First-principles data

According to HISS+SOC, AuSnSb in F-43m (remark: without LO-TO splitting) has an ω_max(Γ) of 93 cm^-1.
According to BEEF-vdW, K2BaS2 in I4/mmm (remark: without LO-TO splitting) has an ω_max(Γ) of 231 cm^-1.
According to r2SCAN, AlGaTe3 in Cc (-2% biaxial strain in the (100) plane) (remark: without LO-TO splitting) has an ω_max(Γ) of 345 cm^-1.
At the HSE06+D3(BJ) level, POF in P2_1 (remark: without LO-TO splitting) shows an ω_max(Γ) of 971 cm^-1.
At the PBEsol level, ordered RhCd0.5Hg1.5 in Cmmm (uniaxially strained by +3% along [010]) (remark: without LO-TO splitting) shows an ω_max(Γ) of 167 cm^-1.
At the r2SCAN level, Al3B3As4Sb2 in P3m1 ((0001) in-plane biaxial strain of +1.5%) (remark: without LO-TO splitting) shows an ω_max(Γ) of 616 cm^-1.
At the r2SCAN level, PdAu2Sn4 in R-3m (uniaxially strained by +3% along [0001]) (remark: without LO-TO splitting) shows an ω_max(Γ) of 158 cm^-1.
According to PET-OMat-S (machine-learned potential), CoGe2 in Pnnm (on the lattice of IrGe2) (remark: without LO-TO splitting) has an ω_max(Γ) of 279 cm^-1.
At the PBEsol level, InAlO3 in R3m (uniaxially strained by +0.5% along [11-20]) (remark: without LO-TO splitting) shows an ω_max(Γ) of 648 cm^-1.
At the MACE-MPA-0 (machine-learned potential) level, Pd2Sn3 in P-3m1 (on the lattice of Pd2Ga3) (remark: without LO-TO splitting) shows an ω_max(Γ) of 281 cm^-1.
According to SevenNet-l3i5 (machine-learned potential), Ta2CoNi3 in R-3m (remark: without LO-TO splitting) has an ω_max(Γ) of 392 cm^-1.
At the PET-OMAD-S (machine-learned potential) level, In2Ga5P7 in R3m (remark: without LO-TO splitting) shows an ω_max(Γ) of 372 cm^-1.